Simulation summary

With PBE+D3(BJ), we obtain for ordered GaTe0.5Se0.5 (space group P3m1) (-0.8% isotropic strain within the (0001) plane) an elastic strain energy of 1.263 meV atom⁻¹ and an average in-plane stress (tensile positive) of -0.812 GPa.
With PBE, we obtain for BaCeO2F2 (space group R3m) (+0.5% isotropic strain within the (10-10) plane) an elastic strain energy of 0.155 meV atom⁻¹ and an average in-plane stress (tensile positive) of 0.485 GPa.
Calculations on Cs2LiInCl6 (space group R-3m) ((0001)-plane biaxial strain: +1.6%, cell clamped out of plane) with PET-OMAD-S+D3(BJ) (machine-learned potential) yield an elastic strain energy of 2.164 meV atom⁻¹ and an average in-plane stress (tensile positive) of 0.800 GPa.
Calculations on LaScNb2O8 (space group I-4) (uniaxial strain ε = -3% along [001]) with MACE-MPA-0 (machine-learned potential) yield an elastic strain energy of 4.743 meV atom⁻¹ and a uniaxial stress (+ tensile, − compressive) of -3.988 GPa.
Calculations on ordered AlAs0.5Sb0.5 (space group F-43m) (-1% isotropic strain within the (001) plane) with MACE-MPA-0 (machine-learned potential) yield an elastic strain energy of 1.295 meV atom⁻¹ and an average in-plane stress (tensile positive) of -0.792 GPa.
Calculations on ordered Cd0.8Hg0.2Te (space group R3m) ((0001)-plane biaxial strain: +1.6%, cell clamped out of plane) with PBEsol yield an elastic strain energy of 4.593 meV atom⁻¹ and an average in-plane stress (tensile positive) of 1.435 GPa.
Calculations on ordered Sn0.5Ge0.5 (space group Pmna) (+1% isotropic strain within the (001) plane) with GFN1-xTB (tight binding) yield an elastic strain energy of 1.466 meV atom⁻¹ and an average in-plane stress (tensile positive) of 0.712 GPa.
With PBE+D3(BJ), we obtain for ordered Si1.5Ge1.5N4 (space group R3) (uniaxial strain ε = +3% along [0001]) an elastic strain energy of 11.38 meV atom⁻¹ and a uniaxial stress (+ tensile, − compressive) of 11.36 GPa.
With PBEsol, we obtain for ordered ZnS0.875Te0.125 (space group P3m1) (uniaxial strain ε = +2.4% along [11-20]) an elastic strain energy of 3.008 meV atom⁻¹ and a uniaxial stress (+ tensile, − compressive) of 2.061 GPa.
With PET-OMat-S (machine-learned potential), we obtain for Sc2GeSiO7 (space group Cm) (+1.6% biaxial strain in the (001) plane, other dimensions held) an elastic strain energy of 5.953 meV atom⁻¹ and an average in-plane stress (tensile positive) of 4.706 GPa.
With PBE+D3(BJ), we obtain for Hf2ZrSe6 (space group P-3m1) (-0.8% biaxial strain in the (0001) plane) an elastic strain energy of 1.456 meV atom⁻¹ and an average in-plane stress (tensile positive) of -1.157 GPa.
Calculations on rocksalt sodium bromide (space group Fm-3m) (+1.5% isotropic strain within the (001) plane) with PBEsol yield an elastic strain energy of 1.751 meV atom⁻¹ and an average in-plane stress (tensile positive) of 0.691 GPa.
Calculations on hexagonal YPdAl (space group P-62m) (-2% biaxial strain in the (11-20) plane) with PET-OMAD-S (machine-learned potential) yield an elastic strain energy of 6.156 meV atom⁻¹ and an average in-plane stress (tensile positive) of -2.556 GPa.
Calculations on perovskite KZnF3 (space group Pm-3m) (-2% uniaxial strain along [001]) with PBE+D3 yield an elastic strain energy of 1.631 meV atom⁻¹ and a uniaxial stress (+ tensile, − compressive) of -1.931 GPa.
Calculations on Ti3Ni3Ga2B (space group Amm2) (-1% biaxial strain in the (001) plane) with SevenNet-l3i5 (machine-learned potential) (remark: doubtful: it relaxed to a cell whose proportions differ from the given one's by over 8%) yield an elastic strain energy of 1.219 meV atom⁻¹ and an average in-plane stress (tensile positive) of -1.478 GPa.
With PBE+D3(BJ), we obtain for ZrMo2O8 (space group P-3m1) (+0.75% biaxial strain in the (0001) plane) an elastic strain energy of 0.753 meV atom⁻¹ and an average in-plane stress (tensile positive) of 0.737 GPa.
With PET-OMat-S+D3(BJ) (machine-learned potential), we obtain for KLaTi2O6 (space group P4/mmm) ((001)-plane biaxial strain: +2.4%, cell clamped out of plane) an elastic strain energy of 16.41 meV atom⁻¹ and an average in-plane stress (tensile positive) of 8.591 GPa.
With PBE, we obtain for CsRbMg2Cl6 (space group P-6m2) (-1% biaxial strain in the (0001) plane) an elastic strain energy of 0.843 meV atom⁻¹ and an average in-plane stress (tensile positive) of -0.342 GPa.
Calculations on ordered Zr0.25Ti0.75Si (space group Cc) (+0.75% isotropic strain within the (001) plane) with PET-MAD-S 1.6 (machine-learned potential) yield an elastic strain energy of 1.596 meV atom⁻¹ and an average in-plane stress (tensile positive) of 2.152 GPa.
With r²SCAN+D3(BJ)-ATM, we obtain for YGa3O6 (space group R3) ((0001)-plane biaxial strain: -3%, cell clamped out of plane) an elastic strain energy of 33.11 meV atom⁻¹ and an average in-plane stress (tensile positive) of -17.91 GPa.
Calculations on GaAl2N3 (space group Immm) (uniaxial strain ε = +0.8% along [100]) with CHGNet 0.3.0+D3(BJ) (machine-learned potential) yield an elastic strain energy of 0.514 meV atom⁻¹ and a uniaxial stress (+ tensile, − compressive) of 2.147 GPa.
Calculations on ordered In0.875Ga0.125Te0.125Se0.875 (space group P3m1) ([11-20]–[0001] shear strain: +3.6%) with PBE+D3(BJ) yield an elastic strain energy of 1.175 meV atom⁻¹ and a shear stress τ of 0.345 GPa.
Calculations on K2ClBr (space group R-3m) (+0.8% biaxial strain in the (0001) plane) with MACE-MPA-0 (machine-learned potential) yield an elastic strain energy of 0.379 meV atom⁻¹ and an average in-plane stress (tensile positive) of 0.217 GPa.
With PBEsol, we obtain for Co4GaGe3 (space group R3) (+2% biaxial strain in the (11-20) plane, other dimensions held) (remark: doubtful) an elastic strain energy of 11.55 meV atom⁻¹.